compound & system & method & remark & kiz (Maxwellian, Te = 2 eV) [m³/s] & kiz (Maxwellian, Te = 3 eV) [m³/s] & kiz (Maxwellian, Te = 5 eV) [m³/s] & kiz (Maxwellian, Te = 10 eV) [m³/s] \\
\hline
gaseous SnMe(OMe)2 & name: dimethoxo(methyl)tin & binary-encounter-Bethe (BEB) theory on Hartree-Fock orbitals with an ωB97M-V threshold & not checked against measurements & 4.1e-16 & 2.9e-15 & 1.9e-14 & 9.9e-14 \\